Computed values

| formula | space group | system | theory | remark | bulk modulus [GPa] |
|---|---|---|---|---|---|
| Nb3W2 | No. 12 | using the V3W2 cell parameters | r2SCAN | - | 428 |
| Ba3Ni2O6 | No. 139 | - | MACE-MPA-0 (machine-learned potential) | - | 86 |
| PuGe | Pnma | - | MACE-MPA-0 (machine-learned potential) | doubtful: it relaxed to a cell whose proportions differ from the given one's by over 8% | 73 |
| Ba6MgAu | No. 139 | - | r2SCAN | - | 12 |
| Gd2Ni8GaGe | No. 71 | - | PET-OMat-S (machine-learned potential) | - | 134 |
| Ta4WMo3 | Fmmm | - | MACE-MPA-0 (machine-learned potential) | - | 276 |
| TiPdGe | No. 187 | - | r2SCAN | - | 160 |
| MnFe8Pt3 | No. 10 | - | PET-OMat-S (machine-learned potential) | not the ground state | 122 |
| Zr4WMn5 | No. 123 | using the Ti4WMn5 cell parameters | PET-OMat-S (machine-learned potential) | - | 308 |
| WMoRuNi | No. 25 | - | PBEsol | - | 295 |
| ScCrO4 | No. 63 | - | MACE-MPA-0 (machine-learned potential) | - | 85 |
| W2Co3Ag3 | No. 38 | - | PET-OMat-S (machine-learned potential) | - | 144 |
| Sc2RuAu | No. 221 | - | PET-OMAD-S (machine-learned potential) | - | 127 |
| V6MoFe | No. 65 | - | MACE-MPA-0 (machine-learned potential) | - | 217 |
| LiCu3ZrTe4 | P-43m | - | PBEsol | - | 43 |
| MgAl2GeO6 | R-3 | - | MACE-MPA-0 (machine-learned potential) | - | 139 |
| hafnium diselenide | No. 166 | - | LDA | - | 38 |
| Al5WCo4 | No. 123 | - | PBEsol | - | 193 |
| TiZnCd2 | No. 123 | - | WC | - | 101 |
| Au2Cu2SnBi | No. 63 | - | PET-OMat-S (machine-learned potential) | - | 89 |
| Ba3Fe2PbO9 | No. 164 | - | SevenNet-l3i5 (machine-learned potential) | not the ground state | 116 |
| SrTiNiAs2 | No. 22 | - | MACE-MPA-0 (machine-learned potential) | - | 58 |
| Mg5SSeTe3 | No. 160 | - | MACE-MPA-0 (machine-learned potential) | - | 44 |
| Co3Ni4 | C2/m | - | PET-OMat-S (machine-learned potential) | - | 186 |
| Mo3Pt3Co2 | No. 25 | - | MACE-MPA-0 (machine-learned potential) | - | 241 |
| Sc5NiAg4 | No. 123 | - | PET-OMat-S (machine-learned potential) | - | 84 |
| Ba2SrCaTe4 | No. 10 | - | PBEsol | - | 35 |
| IrCo2NiGe4 | No. 6 | - | MACE-MPA-0 (machine-learned potential) | - | 144 |
| Ba2Mg6Si2Ge | Ima2 | - | PET-OMat-S (machine-learned potential) | - | 40 |
| Co2MgSi | No. 225 | - | r2SCAN | - | 188 |
| C22H12O4 | No. 2 | - | rVV10 | doubtful: the cell isn't fully relaxed | 14 |
| TaFe4Hg | No. 216 | - | MACE-MPA-0 (machine-learned potential) | - | 208 |